the reaction HCOOH* → HCO* + OH* on Ru(0001) precovered with 5.9 CH3 per nm² (1.02 nm² cell) was studied in rev-vdW-DF2 (remark: this method missed its lab check on clean surfaces' barriers; any barrier to entering the layer is left out), where its transition-state energy relative to the gas-phase reactant equals -0.42 eV.
the reaction MoH2Cp2* → MoHCp2* + H* on Mo(110) was studied in r2SCAN+rVV10//rev-vdW-DF2 (remark: the same calculation in rev-vdW-DF2 missed its lab check; it probably has a faster way to split), where its transition-state energy relative to the gas-phase reactant equals -4.88 eV.
the surface reaction RhCl(CO)2_ads → Rh(CO)2_ads + Cl_ads on Rh(211) with 10.3 × 10¹⁴ cm⁻² of preadsorbed B (slab cell with a surface area of 1.07 nm²) was studied in RPBE//rev-vdW-DF2, where its transition-state energy relative to the gas-phase reactant equals -2.19 eV.
Within RPBE//rev-vdW-DF2, the reaction RuCp2* → Ru(Cp)* + (Cp)* on Al-terminated RuAl(100) precovered with 14.9 Al per nm² (slab cell with a surface area of 1.61 nm²) (remark: the layer is metastable; DFT didn't follow the whole path) is found to have a transition-state energy relative to the gas-phase reactant of 0.54 eV.